* LaAgSn (P63mc): PET-MAD-S 1.6 (machine-learned potential) atomic volume 26.8 A^3/atom
* SrAuH3 (R3m): SG4 atomic volume 13.5 A^3/atom